When TlCl in Cmcm is calculated with r2SCAN+rVV10, the electron density-of-states effective mass is 0.56 m0, the smallest principal value of the conduction-band effective mass tensor is 0.31 m0, the electron effective mass in the heaviest direction is 0.38 m0, the energy separation to the next conduction band at the CBM is 0.96 eV, the density of states effective mass of holes m_dh is 0.89 m0 and the lowest hole effective mass in any crystal direction is 0.36 m0. As measured, TlCl (Pm-3m) has an electron mass of 0.56 m_e (polaron mass, cyclotron resonance). As measured, TlCl (phase not stated) has a hole mass of 0.58 m_e (longitudinal, polaron mass, 100 ellipsoid, at 5 K or lower, cyclotron resonance).

We ran r2SCAN+rVV10 on RbCrI3 in C2/c and found that its electron density-of-states effective mass is 5.82 m0, its smallest principal value of the conduction-band effective mass tensor is 1.52 m0, its energy separation to the next conduction band at the CBM is 2.11 eV, its density of states effective mass of holes m_dh is 5.02 m0, its lowest hole effective mass in any crystal direction is 2.58 m0 and its maximum eigenvalue of the hole effective-mass tensor is 10.63 m0.

When Ac2CoFeO6 in Fm-3m is calculated with r2SCAN+U, the electron density-of-states effective mass is 3.57 m0, the smallest splitting between the lowest and next conduction bands near the conduction band minimum is 0.18 eV, the smallest principal value of the conduction-band effective mass tensor is 1.15 m0, the electron effective mass in the heaviest direction is 1.15 m0, the energy separation to the next conduction band at the CBM is 0.35 eV and the density of states effective mass of holes m_dh is 7.45 m0.

When NiCr2Se2S2 in C2/m is calculated with r²SCAN, the electron density-of-states effective mass is 5.84 m0, the smallest principal value of the conduction-band effective mass tensor is 0.67 m0, the electron effective mass in the heaviest direction is 9.57 m0, the energy separation to the next conduction band at the CBM is 0.24 eV, the density of states effective mass of holes m_dh is 0.85 m0 and the lowest hole effective mass in any crystal direction is 0.46 m0.

When CuMnP2S6 in C2 is calculated with r2SCAN+rVV10, the electron density-of-states effective mass is 3.57 m0, the smallest principal value of the conduction-band effective mass tensor is 1.08 m0, the electron effective mass in the heaviest direction is 7.71 m0, the energy separation to the next conduction band at the CBM is 1.81 eV, the density of states effective mass of holes m_dh is 4.95 m0 and the lowest hole effective mass in any crystal direction is 1.34 m0.

We ran r²SCAN on Y3GaO6 in Cmc21 and found that its electron density-of-states effective mass is 0.49 m0, its smallest principal value of the conduction-band effective mass tensor is 0.49 m0, its electron effective mass in the heaviest direction is 0.52 m0, its energy separation to the next conduction band at the CBM is 0.94 eV, its density of states effective mass of holes m_dh is 4.65 m0 and its lowest hole effective mass in any crystal direction is 0.84 m0.

When GeBr2 in P-3m1 is calculated with r2SCAN+D4, the electron density-of-states effective mass is 0.50 m0, the smallest splitting between the lowest and next conduction bands near the conduction band minimum is 1.04 eV, the smallest principal value of the conduction-band effective mass tensor is 0.30 m0, the electron effective mass in the heaviest direction is 1.67 m0, the energy separation to the next conduction band at the CBM is 1.13 eV and the density of states effective mass of holes m_dh is 7.35 m0.

When SrBe2N2 in I4/mcm is calculated with r2SCAN+rVV10, the electron density-of-states effective mass is 0.49 m0, the smallest principal value of the conduction-band effective mass tensor is 0.24 m0, the electron effective mass in the heaviest direction is 0.70 m0, the energy separation to the next conduction band at the CBM is 1.34 eV, the density of states effective mass of holes m_dh is 6.61 m0 and the lowest hole effective mass in any crystal direction is 1.67 m0.